DFT results

r2SCAN+rVV10 gives SiBr4 on hydroxylated α-Al2O3(0001) with 15.3 bridging OH per nm² (coverage 0.73 per nm², intact) a net Bader charge of the adsorbate of 0.03 e and a change in vacuum level on adsorption of -0.03 eV.
rev-vdW-DF2 gives CH3C(CH2)(CH3)NH2 adsorbed on Rh(111) (remark: this method missed its lab check) a formation energy referenced to gas-phase CH4, NH3 and H2 of 1.66 eV.
r2SCAN-D4//ωB97X-D3(BJ) predicts that gas-phase NH2⁺ formation via e⁻ + SiF2(NH2) → SiF2 + NH2⁺ + 2e⁻ (remark: not checked against measurements) has a thermodynamic threshold energy at 0 K of 13.82 eV.
B3LYP-D4/C-PCM predicts that INT2 for Zr–O bond cleavage in Zr(OH)3-OZr(OH)3 (ZrO2 cluster model) by aqueous H2PO4⁻ (3 further explicit waters, etchant at 1 mol/L, a path on which the metal first binds the new group; at this point: with the bond whole and a new group other than water on the metal) has a Zr–O distance to the leaving group of 2.169 Å.